DFT results

With DFT (LDA), we obtain for InBN2 (No. 12) a formation energy per atom of -0.27 eV atom⁻¹. Calculations on TiRuO4 (P21/c) with DFT-PBEsol (remark: doubtful: it includes the strain energy of another functional's geometry) yield a formation energy per atom of -1.93 eV atom⁻¹. With PBE+U, we obtain for Co2Te3O9 (No. 176) a formation energy per atom of -1.34 eV atom⁻¹. With MACE-MPA-0+D3(BJ) (machine-learned potential), we obtain for NaCuH2O2 (C2) a formation energy per atom of -1.08 eV atom⁻¹.